DFT results

r2SCAN+rVV10 predicts that the etch step (*O)2SiF2 + H2S(g) → (*O)SiF2(SH) + *OH (H2S breaking the Si-O back bond; once the site has reacted with 1 HF) on OH-terminated amorphous SiO₂ (4.1 OH nm⁻²) (at the Si that starts bonded to F at 1.57, F at 1.58, O at 1.60 and O at 1.61 Å, whose 1.61 Å bond breaks, 1.45 nm² cell) (remark: one patch of a glass that a learned potential made; one site of one small amorphous model; the surface is metastable, as it has a lower form) has a final-state length of the newly formed Si–S bond of 2.11 angstrom and a final-state length of the newly formed O–H bond of 0.97 angstrom.